* Ca2SiS4 (Fddd), Y substituting for Ca, 1 in 8: MS0 (remark: doubtful: it includes the strain energy of another functional's geometry) substitution energy 1.2 eV